Calculated properties

We ran r2SCAN on Ca2HgO2I2 [C2/m, No. 12] (on the lattice of Ca2HgO2Br2) and found that its me* is 0.49 mₑ.
We ran PBEsol on Pb3SnTe4 [Cmmm, No. 65] (remark: doubtful: the gap is so narrow that the bands may be inverted) and found that its me* is 0.11 mₑ.
We ran AK13 on ordered GaSb0.5P0.5As [Imm2, No. 44] (remark: doubtful: the gap is so narrow that the bands may be inverted) and found that its me* is 0.22 mₑ.
When K2MnCl4Br2 [I4/mmm, No. 139] (+2.4% uniaxial strain along [001], other dimensions held) is calculated with r2SCAN, the me* is 0.70 mₑ.
We ran LDA on Ca2MoO5 [C2, No. 5] (remark: doubtful) and found that its me* is 3.16 mₑ.
When ordered In0.125Ga0.375Al0.5N [P3m1, No. 156] (+2.25% uniaxial strain along [0001], other dimensions held) is calculated with EV93, the me* is 0.31 mₑ.
When Be2Mg5S4Se3 [R3m, No. 160] is calculated with PBEsol, the me* is 0.25 mₑ.
When C2H8IN [C2/m, No. 12] is calculated with mTASK, the me* is 0.88 mₑ.
When C2H4N2NiSe4 [P21/c] (on the lattice of C2H4N2NiS4) is calculated with HISS, the me* is 1.19 mₑ.
When calcium thioaluminate [I422, No. 97] is calculated with HSE06, the me* is 0.45 mₑ.
We ran rVV10 on Pd3Sb2S8 [P-3m1, No. 164] and found that its me* is 0.34 mₑ.
When C10H4Cl5NO2S [P-1, No. 2] (-3% uniaxial strain along [001]) is calculated with r2SCAN+rVV10 (remark: doubtful), the me* is 3.94 mₑ.
We ran HSE06 on Cs2InSb [P2_1/m, No. 11] (-0.5% uniaxial strain along [010]) (remark: doubtful) and found that its me* is 0.60 mₑ.
We ran r2SCAN+D3(BJ) on CSe2 [P42/mnm] (at 0.5 GPa) (remark: doubtful) and found that its me* is 0.89 mₑ.
When C10H10Br2CdN6O2 [P-1, No. 2] (on the lattice of C10H10Cl2CdN6O2) is calculated with vdW-DF2 (remark: doubtful), the me* is 3.69 mₑ.
When BaSiCl6 [Fm-3m, No. 225] is calculated with r2SCAN, the me* is 0.59 mₑ.
When ordered Rb0.5K0.5PbP [P3m1, No. 156] (on the lattice of RbKPb2As2) is calculated with PBEsol, the me* is 0.32 mₑ.
When SrAg2Se2 [C2/c, No. 15] is calculated with HSE06, the me* is 0.20 mₑ.
When ordered AlTeCl0.5Br0.5 [Cm, No. 8] is calculated with HSE06+D3, the me* is 0.36 mₑ.
When PbZnSSe [R3m, No. 160] (at 0.5 GPa) is calculated with r2SCAN+rVV10, the me* is 0.66 mₑ.
When barium orthosilicate [P2_1/m, No. 11] (-2.4% biaxial strain in the (100) plane) is calculated with PBEsol+D3(BJ), the me* is 0.45 mₑ.
When trirutile-type magnesium tantalate (-4.5% biaxial strain in the (001) plane, other dimensions held) is calculated with r2SCAN (remark: doubtful), the me* is 1.33 mₑ.
We ran PBEsol on RbAu2PSe4 [I222, No. 23] (+0.75% biaxial strain in the (001) plane) and found that its me* is 0.70 mₑ.
When C22H18O2 [P-1] (at 3 GPa) is calculated with LDA (remark: doubtful), the me* is 4.36 mₑ.